DFT results

| Crystal | Symmetry | Case | Method | Remark | Result |
|---|---|---|---|---|---|
| am-SiO2 with a surface OH concentration of 4.1 per nm² | - | Hf atom (in a molecule with no bond to the surface; bonded to 3 N and 5 C) of intact adsorbed HfCp(NMe2)3, coverage = 0.69/nm2 | PBEsol ΔSCF on r2SCAN+rVV10 geometries | not checked against measurements; one small patch, and a learned potential made the glass; the surface is metastable, as it has a lower form; at best metastable, as a reacted form is lower; less sure for a transition metal in a compound | Hf 4f7/2 BE shift vs. Hf bound to 3 N and 5 C in CpHf(NMe2)3 vapor 0.86 eV |
| bare Ru(0001) surface | - | C atom (in C9H9O3Ru; bonded to 2 H, C and Ru) of the adsorbed product of the step Ru(dmbd)(CO)3 → C9H9O3Ru* + H* (Ru(dmbd)(CO)3 dissociates at a C-H bond of one of the diene's methyls; dmbd = 2,3-dimethylbutadiene), coverage = 0.99/nm2 | r2SCAN ΔSCF on r2SCAN+rVV10 geometries | its lab check passed, but had no case like this; the product may have lower forms | C 1s core-level binding energy relative to EF (calibrated against one experimental peak) 284.27 eV |
| amorphous InGaZnO4 of low density (5.53 g/cm³) | - | Zn atom (bonded to 4 O; 2.40 Å from the defect) at interstitial H (charge -1; as a hydroxyl; nearest metals Zn at 2.4 Å, Zn at 2.5 Å, Zn at 2.6 Å, In at 3.3 Å and Ga at 3.4 Å) | DFT-r2SCAN | such values missed their lab check; a learned potential made the glass; it may ionize in a larger cell; metals trap two of the electrons, and in HSE06 such forms are almost never as stable as charge +1; includes a lasting rearrangement of the glass; the sign means little, as η is near 1 | ⁶⁷Zn quadrupolar coupling constant C_Q -14.2 MHz; EFG asymmetry parameter η 0.94 |
| monoclinic O2Zr | - | As incorporated on the Zr sublattice, defect charge -1, conc. 1E20 cm-3, w/o free-carrier scattering, directional avg. | r2SCAN + T-matrix and Boltzmann transport | this method missed its lab check on dopants that give free carriers; the defect's scattering is probably a little low; the host's anharmonic force constants fit less well than usual | lattice thermal conductivity (T = 300 K, boundary mean free path Λb = 20 nm) 4.77 W/(m·K); lattice thermal conductivity (T = 300 K, boundary mean free path Λb = 100 nm) 6.91 W/(m·K); lattice thermal conductivity (T = 300 K, boundary mean free path Λb = 1000 nm) 9.00 W/(m·K) |
| the reaction AlH(CH3)2Cl* → Al(CH3)2Cl* + H* on Al-terminated Al3Ti(110) | - | - | harmonic transition-state theory on rev-vdW-DF2 | this method missed its lab check on barriers; no saddle was found on the path | log10 k_fwd (s⁻¹) at 200 °C 12.0; log10 k_fwd (s⁻¹) at 300 °C 12.4; log10 k_fwd (s⁻¹) at 400 °C 12.7 |
| hydroxylated monoclinic HfO2(-111), with 2.3 terminal OH and 2.3 bridging OH per nm² | - | surface Hf atom (bonded to 6 O, and to N of the adsorbate; 1.8 Å below the adsorbate-free surface's top heavy atom) beside the adsorbed product of the step O-Hf(NEtMe)3* → O-HfH(NEtMe)2* + MeN=CHMe (earlier: Hf(NEtMe)4 binds at O-H and loses NEtMe as HNEtMe), coverage 0.76 per nm² | r2SCAN on r2SCAN+rVV10 geometries | the product may have lower forms | atoms-in-molecules (AIM) charge on Hf in the ground state 2.65 e; Bader charge on core-ionised Hf, counting the hole's positive charge 2.77 e |
| isolated Mo adatom on Ta(110) with 25% Al in the top layer | - | - | transition-state theory on PBEsol with r2SCAN+rVV10's prefactor | not checked against measurements; the added element's arrangement is assumed | single-path hopping rate in the most favorable direction at 25 °C 2.6e-10 s⁻¹; single-path hopping rate in the most favorable direction at 100 °C 8.4e-06 s⁻¹; single-path hopping rate in the most favorable direction at 250 °C 1.1 s⁻¹; single-path hopping rate in the most favorable direction at 400 °C 800 s⁻¹ |
| fluorinated wurtzite ZnO (10-10) surface with an F coverage of 11.9 nm⁻² | - | reaction Zn(OCH3)* + F* → Zn vacancy + ZnF(OCH3)(g) at a top Zn atom (originally bonded to 4 F and 1 O), 1.34 nm^2 surface supercell | r2SCAN+rVV10 | not checked against measurements; the surface is metastable, as it has a lower form | ΔE_des of the etch product 3.16 eV |
| gaseous SnFI | - | name: fluoroiodotin | ωB97M-V//ωB97X-D3(BJ) | not checked against measurements; probably a little low, as the bonds to iodine come out too short | vertical electron affinity 1.33 eV; anion vertical detachment energy 1.64 eV |
| CoSi2 deposition by thermal ALD with successive exposures of silicon-terminated CoSi2(111) to Co(C5H7O2)2, SiH4 and H2 | - | doses: 10 Pa for 2 s then 100 Pa for 10 s then 100 Pa for 10 s, with 5 s purges, acac: acetylacetonate | a mean-field microkinetic model on rev-vdW-DF2 (worse than guessing on published processes) | this model missed its lab check; growth from the precursor alone may be false; the model has no sink for the precursor's carbon, so any that stays limits growth; saturation is unsure, as dense layers rebuild the surface; self-limited growth, with solid SiO2 favoured | net Co loading per cycle at T = 300 °C 0.23 atoms/nm²; net Si loading per cycle at T = 300 °C 0.47 atoms/nm²; net Co loading per cycle at T = 400 °C 2.3 atoms/nm²; net Si loading per cycle at T = 400 °C 4.7 atoms/nm² |
| aqueous-phase Si–N bond breaking by HF in silicon nitride modeled by the Si(NH2)2(OH)-NHSiH3 cluster | - | 3 extra explicit H2O, [etchant] = 1 M, associative pathway | PBE0-D3(BJ)/SMD//B3LYP-D4 | this method missed its lab check; in ωB97M-V/SMD it lies below a neighboring minimum, so is no barrier from that side | Gibbs free energy change from the isolated reactants to the second transition state (hydrogen transfer) at 25 °C -7.9 kJ mol⁻¹; relative Gibbs energy of TS5 (H transfer, 25 °C, separated reactants = 0) -24.0 kJ mol⁻¹; Gibbs energy of the seventh transition state relative to the separated reactants (Si-N breaks, 25 °C) -10.6 kJ/mol |
| the reaction MoO(OH)* + H* → MoO* + H2O* on Mo(111) | - | - | r2SCAN+rVV10//rev-vdW-DF2 | this method puts whole depositions too far uphill | ΔE of reaction with adsorbates at infinite separation 1.61 eV |
| Al | Fm-3m, No. 225 | B atoms randomly occupying interstitial sites, concentration of 2.9 per 100 host sites | r2SCAN on PBEsol geometries | - | Fermi-level DOS per atom 0.37 states/(eV atom) |
| gas-phase DEA reaction CF3CHO + e⁻ → CF3CO⁻ + H | - | parent molecule: trifluoroacetaldehyde | CCSD(T)//ωB97X-D3(BJ) | not checked against measurements | thermodynamic threshold energy at 0 K 2.35 eV |
| MoSi2 | I4/mmm, No. 139 | W incorporated on the Mo sublattice | DFT-r2SCAN | - | relaxation volume in a 225-site supercell 0.1 Å3; d_min(defect–Si) 2.61 angstrom; Bader charge of the W defect atom 0.07 e |
| polar Pca2₁ phase of Hf0.5Zr0.5O2 with 3.12 cat.% Ca and compensating vacancies on 1.56% of O sites | - | cell and ions relaxed to zero stress, single Zr16Hf15CaO63 SQS cell | DFT-PBEsol | not checked against measurements | a-axis length 5.245 angstrom; b 5.039 angstrom; c lattice parameter 5.077 angstrom |